We ran PBE on the gadolinium cobalt silicide GdCo2Si2 in I4/mmm (+1.2% uniaxial strain along [001]) and found that its mean lateral strain ε_lat is -0.324 %.
We ran LDA on the Co-Au-Al compound CoAuAl3 in P3m1 (-2% uniaxial strain along [0001]) and found that its mean lateral strain ε_lat is 0.491 %.
We ran LDA on CdZn4Te5 in I-4m2 (+1% uniaxial strain along [001]) and found that its mean lateral strain ε_lat is -0.371 %.
When Pb2SeTe in P4mm (+0.5% uniaxial strain along [001]) is calculated with r2SCAN, the mean lateral strain ε_lat is -0.055 %.
We ran PBE on the titanium niobium nitride TiNbN2 in P4/mmm (-0.5% uniaxial strain along [110]) and found that its mean lateral strain ε_lat is 0.076 %.
When the tungsten molybdenum nitride WMo2N3 in P-6m2 (-3% uniaxial strain along [0001]) is calculated with PBEsol, the mean lateral strain ε_lat is 0.914 %.
We ran rev-vdW-DF2 on WTaSe2Te2 in P-6m2 (-1% uniaxial strain along [1-100]) and found that its mean lateral strain ε_lat is 0.226 %.
We ran PBE+D3(BJ) on GaIn3Te2Se2 in P3m1 (-4.5% uniaxial strain along [1-100]) and found that its mean lateral strain ε_lat is 1.198 %.
We ran rVV10 on NbWS2Te2 in P3m1 (-3% uniaxial strain along [11-20]) and found that its mean lateral strain ε_lat is 0.652 %.
We ran r2SCAN on Ge5SiN8 in R-3m (-2.4% uniaxial strain along [1-100]) and found that its mean lateral strain ε_lat is 0.474 %.
We ran PBEsol on K10N3I in P-6m2 (+3.6% uniaxial strain along [0001]) and found that its mean lateral strain ε_lat is -0.638 %.
When NbCrSi in P-62m (+0.8% uniaxial strain along [11-20]) is calculated with PBE, the mean lateral strain ε_lat is -0.243 %.
We ran PBEsol on CaLa2HfZn4 in R-3m (+2% uniaxial strain along [0001]) and found that its mean lateral strain ε_lat is -0.481 %.
We ran PBEsol on the indium aluminum arsenide In6AlAs7 in I-4m2 (-4.5% uniaxial strain along [110]) and found that its mean lateral strain ε_lat is 1.685 %.
We ran PBEsol on the strontium tin oxide SrSnO3 in R-3 (-1% uniaxial strain along [0001]) and found that its mean lateral strain ε_lat is 0.222 %.
When the Mn-Au-Zn compound Mn2AuZn in P4/mmm (-0.75% uniaxial strain along [001]) is calculated with PBE, the mean lateral strain ε_lat is 0.338 %.
When V2Se8I in I422 (+1.5% uniaxial strain along [110]) is calculated with PBE, the mean lateral strain ε_lat is -0.316 %.
We ran PBE on AuLi5Cl6 in R3 (-1.2% uniaxial strain along [0001]) and found that its mean lateral strain ε_lat is 0.484 %.
When PbSi5C3Ge3 in P3m1 (+2.25% uniaxial strain along [1-100]) is calculated with PBEsol, the mean lateral strain ε_lat is -0.490 %.
We ran LDA on the Dy-Y compound DyY in P-6m2 (+2.4% uniaxial strain along [0001]) and found that its mean lateral strain ε_lat is -0.516 %.
When In3GaP4 in R3m (+2% uniaxial strain along [0001]) is calculated with PBE, the mean lateral strain ε_lat is -0.398 %.
When Fe6LiGe3Si in R3m (-3.6% uniaxial strain along [0001]) is calculated with PBE, the mean lateral strain ε_lat is 0.783 %.
When the gallium aluminum nitride GaAlN2 in P4/mmm (-3% uniaxial strain along [001]) is calculated with PBE, the mean lateral strain ε_lat is 1.039 %.
When GeSi2N4 in R3m (-3% uniaxial strain along [0001]) is calculated with PBE, the mean lateral strain ε_lat is 0.391 %.
We ran PBE on the Pd-Au-Sn compound PdAuSn2 in P-3m1 (-0.75% uniaxial strain along [0001]) and found that its mean lateral strain ε_lat is 0.261 %.
When the lutetium gold germanide LuAuGe in P6_3mc (-0.75% uniaxial strain along [11-20]) is calculated with PBE, the mean lateral strain ε_lat is 0.288 %.
We ran PBEsol on GeSi4 in R3m (+3% uniaxial strain along [0001]) and found that its mean lateral strain ε_lat is -0.493 %.
We ran PBEsol on ε-TaN in P-62m (+0.8% uniaxial strain along [0001]) and found that its mean lateral strain ε_lat is -0.176 %.
When TaWS2Se2 in P3m1 (-0.75% uniaxial strain along [11-20]) is calculated with PBE+D3(BJ), the mean lateral strain ε_lat is 0.131 %.
We ran PBE+D3(BJ) on the tungsten molybdenum selenide WMo3Se8 in P-6m2 (-0.5% uniaxial strain along [1-100]) and found that its mean lateral strain ε_lat is 0.091 %.
We ran LDA on the Ta-Ni-Al compound TaNiAl2 in I-4m2 (+2% uniaxial strain along [110]) (remark: doubtful) and found that its mean lateral strain ε_lat is -0.547 %.
We ran PBEsol on rutile (TiO2) (+1% uniaxial strain along [001]) and found that its mean lateral strain ε_lat is -0.340 %.